Computed values

compound  symmetry  functional  result
Ba2Mg5Zn12  R-3m, No. 166  DFT (r2SCAN)  number of electrons in occupied 5p states per Ba atom 6.0; occupied Ba 5p band center relative to the Fermi level -13.32 eV; number of electrons in occupied 3d states per Zn atom 10; occupied Zn 3d band center relative to the Fermi level -7.37 eV
C9H6O7Sr  P-1, No. 2  r2SCAN+rVV10  number of electrons in occupied 1s states per H atom 0.5; normalized first moment of the occupied H 1s projected density of states about the VBM -6.12 eV; number of electrons in occupied 2p states per C atom 2.5; normalized first moment of the occupied C 2p projected density of states about the VBM -4.77 eV; number of electrons in occupied 2p states per O atom 4.8; normalized first moment of the occupied O 2p projected density of states about the VBM -3.17 eV
NiZn3  P6_3/mmc, No. 194  DFT (r2SCAN)  number of electrons in occupied 3d states per Ni atom 9.1; occupied Ni 3d band center relative to the Fermi level -1.81 eV; number of electrons in occupied 3d states per Zn atom 10; occupied Zn 3d band center relative to the Fermi level -7.82 eV
AgMg2WO6  P21/c  DFT (r2SCAN)  number of electrons in occupied 4d states per Ag atom 9.4; normalized first moment of the occupied Ag 4d projected density of states about the VBM -3.20 eV; number of electrons in occupied 5d states per W atom 3.0; normalized first moment of the occupied W 5d projected density of states about the VBM -4.96 eV; number of electrons in occupied 2p states per O atom 5.1; normalized first moment of the occupied O 2p projected density of states about the VBM -3.01 eV
C12H20O4  P2_1, No. 4  r2SCAN+rVV10  number of electrons in occupied 2p states per C atom 2.8; normalized first moment of the occupied C 2p projected density of states about the VBM -5.19 eV; number of electrons in occupied 1s states per H atom 0.7; normalized first moment of the occupied H 1s projected density of states about the VBM -5.26 eV; number of electrons in occupied 2p states per O atom 4.6; normalized first moment of the occupied O 2p projected density of states about the VBM -4.00 eV
RhAuGa4  Imma  DFT (r2SCAN)  number of electrons in occupied 4p states per Ga atom 2.0; occupied Ga 4p band center relative to the Fermi level -3.83 eV
LaFe2SiN  Cmcm, No. 63  DFT (r2SCAN)  number of electrons in occupied 5d states per La atom 2.0; occupied La 5d band center relative to the Fermi level -3.10 eV; number of electrons in occupied 4f states per La atom 0.2; occupied La 4f band center relative to the Fermi level -2.22 eV; number of electrons in occupied 3d states per Fe atom 6.6; occupied Fe 3d band center relative to the Fermi level -2.97 eV
SrGa2H2  P-3m1, No. 164  DFT (r2SCAN)  number of electrons in occupied 4s states per Ga atom 1.1; occupied Ga 4s band center relative to the Fermi level -7.38 eV; number of electrons in occupied 4p states per Ga atom 2.4; occupied Ga 4p band center relative to the Fermi level -3.45 eV; number of electrons in occupied 1s states per H atom 1.2; occupied H 1s band center relative to the Fermi level -5.46 eV
B1 MgSe  -  DFT (r2SCAN)  number of electrons in occupied 4p states per Se atom 5.4; normalized first moment of the occupied Se 4p projected density of states about the VBM -2.09 eV
Sc3OS  Cmcm, No. 63  DFT (r2SCAN)  number of electrons in occupied 3d states per Sc atom 1.8; occupied Sc 3d band center relative to the Fermi level -2.14 eV; number of electrons in occupied 2p states per O atom 5.0; occupied O 2p band center relative to the Fermi level -6.14 eV; number of electrons in occupied 3p states per S atom 4.8; occupied S 3p band center relative to the Fermi level -5.56 eV
Rh2InSi  P4/mmm, No. 123  DFT (r2SCAN)  number of electrons in occupied 3p states per Si atom 2.6; occupied Si 3p band center relative to the Fermi level -5.37 eV
C12H12CdCl2N2O2  P-1, No. 2  r2SCAN+rVV10  number of electrons in occupied 2p states per N atom 3.7; normalized first moment of the occupied N 2p projected density of states about the VBM -3.38 eV; number of electrons in occupied 1s states per H atom 0.7; normalized first moment of the occupied H 1s projected density of states about the VBM -5.44 eV; number of electrons in occupied 4d states per Cd atom 10; normalized first moment of the occupied Cd 4d projected density of states about the VBM -6.54 eV
RhPtZnGa  F-43m  DFT (r2SCAN)  number of electrons in occupied 4s states per Ga atom 1.2; occupied Ga 4s band center relative to the Fermi level -8.23 eV; number of electrons in occupied 4p states per Ga atom 2.5; occupied Ga 4p band center relative to the Fermi level -4.93 eV
C12H12CoN8  P2_1/c, No. 14  r2SCAN+rVV10  number of electrons in occupied 1s states per H atom 0.6; normalized first moment of the occupied H 1s projected density of states about the VBM -7.08 eV
SnV3S6  P63/mcm  DFT (r2SCAN)  number of electrons in occupied 5s states per Sn atom 1.9; normalized first moment of the occupied Sn 5s projected density of states about the VBM -6.04 eV; number of electrons in occupied 5p states per Sn atom 1.6; number of electrons in occupied 3d states per V atom 3.8; normalized first moment of the occupied V 3d projected density of states about the VBM -2.49 eV; number of electrons in occupied 3p states per S atom 4.5
K2CuGa3Se6  C2/c, No. 15  r2SCAN+rVV10  number of electrons in occupied 4p states per Ga atom 1.7; number of electrons in occupied 4p states per Se atom 4.7; normalized first moment of the occupied Se 4p projected density of states about the VBM -2.69 eV
HfPd6Sn  P4/mmm, No. 123  DFT (r2SCAN)  number of electrons in occupied 5p states per Sn atom 2.4; occupied Sn 5p band center relative to the Fermi level -4.42 eV
NaYbCu2F8  I422  r2SCAN+U  number of electrons in occupied 5d states per Yb atom 0.9; normalized first moment of the occupied Yb 5d projected density of states about the VBM -3.83 eV; number of electrons in occupied 4f states per Yb atom 13; normalized first moment of the occupied Yb 4f projected density of states about the VBM -1.02 eV; number of electrons in occupied 3d states per Cu atom 9.1; normalized first moment of the occupied Cu 3d projected density of states about the VBM -2.95 eV
La2PtS  R-3m, No. 166  r2SCAN+rVV10  number of electrons in occupied 5d states per La atom 2.0; occupied La 5d band center relative to the Fermi level -3.06 eV; number of electrons in occupied 4f states per La atom 0.2; occupied La 4f band center relative to the Fermi level -2.79 eV; number of electrons in occupied 5d states per Pt atom 8.9; occupied Pt 5d band center relative to the Fermi level -3.76 eV
CePaSe3  Pnma, No. 62  r2SCAN+rVV10  number of electrons in occupied 5d states per Ce atom 1.8; number of electrons in occupied 4f states per Ce atom 1.3; occupied Ce 4f band center relative to the Fermi level -0.62 eV; number of electrons in occupied 6d states per Pa atom 2.5; number of electrons in occupied 5f states per Pa atom 1.8; occupied Pa 5f band center relative to the Fermi level -1.09 eV
AgIn12Ga6  R-3, No. 148  DFT (r2SCAN)  number of electrons in occupied 4d states per Ag atom 9.8; occupied Ag 4d band center relative to the Fermi level -5.07 eV; number of electrons in occupied 5s states per In atom 1.2; occupied In 5s band center relative to the Fermi level -4.92 eV; number of electrons in occupied 5p states per In atom 1.8; occupied In 5p band center relative to the Fermi level -3.57 eV
Mg4GaBi2  P1, No. 1  DFT (r2SCAN)  number of electrons in occupied 4s states per Ga atom 1.6; occupied Ga 4s band center relative to the Fermi level -6.36 eV; number of electrons in occupied 4p states per Ga atom 3.5; occupied Ga 4p band center relative to the Fermi level -2.40 eV; number of electrons in occupied 6s states per Bi atom 1.9; occupied Bi 6s band center relative to the Fermi level -11.12 eV
V4O7F5  P1, No. 1  r2SCAN+U  number of electrons in occupied 3d states per V atom 2.8; normalized first moment of the occupied V 3d projected density of states about the VBM -4.38 eV; number of electrons in occupied 2p states per O atom 4.6; normalized first moment of the occupied O 2p projected density of states about the VBM -3.45 eV; number of electrons in occupied 2p states per F atom 5.6; normalized first moment of the occupied F 2p projected density of states about the VBM -4.76 eV
K2BaHgBi2  Pmc21  r2SCAN+rVV10  number of electrons in occupied 6s states per Bi atom 1.8; occupied Bi 6s band center relative to the Fermi level -10.21 eV; number of electrons in occupied 6p states per Bi atom 4.6; occupied Bi 6p band center relative to the Fermi level -1.29 eV